{"compound": "reaction AlH* → Al* + H* on Al-terminated D023-ZrAl3(110)", "method": "RPBE//rev-vdW-DF2", "remark": "this method puts whole depositions too far uphill", "Δ_rE for separately adsorbed species [eV]": -0.19}
{"compound": "reaction Sc(MeCp)2* + H* → Sc(MeCp)* + MeCpH* on Sc/Si-terminated ScSi(010) (axes c < a < b)", "system": "MeCpH: 1-methylcyclopentadiene", "method": "optB88-vdW//rev-vdW-DF2", "remark": "this method puts whole depositions too far uphill", "Δ_rE for separately adsorbed species [eV]": 1.87}
{"compound": "Si(100)-2×1 with the dangling bond of every dimer atom saturated by one H", "system": "etch step (*Si)SiI3 → *SiI + SiI2(g) (SiI2 leaving; once the site has reacted with 2 HI), 1.18 nm² cell", "method": "RPBE//r2SCAN+rVV10", "remark": "not checked against measurements; may include the relief of strain in an etched pit", "reaction energy to the adsorbed products, before desorption [eV]": 0.39}
{"compound": "otherwise H-saturated Ge(110)", "system": "reaction F* + H* → HF(g) (recombinative desorption) at two top atoms that face each other across a trough (Ge-F and Ge-H), 1.36 nm² cell", "method": "r2SCAN+rVV10", "remark": "not checked against measurements", "ΔE_rxn (separated products) [eV]": 2.09, "reaction energy to the adsorbed products, before desorption [eV]": 1.86, "desorption energy of the gaseous product [eV]": 0.22}
{"compound": "the reaction SiH4* → SiH3* + H* on Si-terminated NbSi2(10-12) precovered with 16.9 Nb per nm²", "system": "1.53 nm² cell", "method": "rev-vdW-DF2", "remark": "not checked against measurements; the surface itself rearranges; the layer rearranges into a lower form than its reference; an adsorbed state may be short-lived; it may split as it lands; the layer is metastable", "Δ_rE for separately adsorbed species [eV]": -0.75}
{"compound": "Si0.5Ge0.5(100)-(2×1), with one F on each dimer atom", "system": "etch step (*Ge)2(*GeF)SiF + F2(g) → (*Ge)(*GeF)SiF2 + *GeF (F2 breaking the Si-Ge back bond), at the Si that starts bonded to F at 1.59, Ge at 2.38, Ge at 2.38 and Ge at 2.46 Å, whose 2.38 Å bond breaks, 1.22 nm² cell", "method": "r2SCAN+rVV10", "remark": "not checked against measurements; one random arrangement of the alloy", "reaction energy from separated reactants to product [eV]": -6.65}
{"compound": "otherwise H-terminated diamond (111) surface", "system": "reaction BH3(g) → BH2* + H* (dissociative adsorption) at two neighbouring top atoms (bare C and bare C), 0.88 nm² cell", "method": "RPBE//r2SCAN+rVV10", "remark": "not checked against measurements; a structure isn't fully relaxed; its electronic state is in doubt", "reaction energy relative to the separated reactants [eV]": -3.17}
{"compound": "Ta2O5 (amorphous)", "system": "reaction Ta-O + HBr → Ta-Br + H-O of one molecule with one Ta-O bond, at one 1.9 Å bond picked for a low transition state and for a low product, with the attacked Ta bonded to 5 O, and the leaving O to 2 Ta at an angle of 147° to the bond", "method": "r2SCAN on r2SCAN+rVV10 geometries", "remark": "the same calculation in r2SCAN+rVV10 missed its lab check on reaction energies; a learned potential made the glass; other bonds change too; the search is unsure in glasses with a metal; the attacked bond doesn't fully break", "energy of the product minus that of the free molecule plus the empty glass [eV]": 0.02}
{"compound": "the reaction BH2OC(CH3)(CHC(CH3)(O))* → BHOC(CH3)(CHC(CH3)(O))* + H* on Ir(100)", "method": "rev-vdW-DF2", "remark": "not checked against measurements; a bond is so stretched that an adsorbate may be little more than its pieces; a lower, chelated state may have been missed", "Δ_rE for separately adsorbed species [eV]": -0.57}
{"compound": "reaction between surface-bound Si3H8 and one fluorine adatom that leaves SiH3SiH2SiH2 and HF adsorbed on the Si-terminated (10-11) face of hexagonal MoSi2", "method": "rev-vdW-DF2", "remark": "not checked against measurements; a bond is so stretched that an adsorbate may be little more than its pieces", "Δ_rE for separately adsorbed species [eV]": 0.21}
{"compound": "N2H4* → 2 NH2* on Rh(111) with 1.9 EtCp/nm² preadsorbed", "system": "1.57 nm² cell", "method": "rev-vdW-DF2", "remark": "not checked against measurements", "Δ_rE for separately adsorbed species [eV]": -1.25}
{"compound": "the reaction CHN(CH)CH2CHN* → CHN(CH)CHCHN* + H* on Co/Si-terminated CoSi2(110)", "method": "rev-vdW-DF2", "remark": "not checked against measurements", "Δ_rE for separately adsorbed species [eV]": 0.04}